{"compound": "α-quartz silicon(IV) oxide", "method": "SevenNet-0 (machine-learned potential)", "relative energy vs. the C2221 polymorph [meV/atom]": 5.45}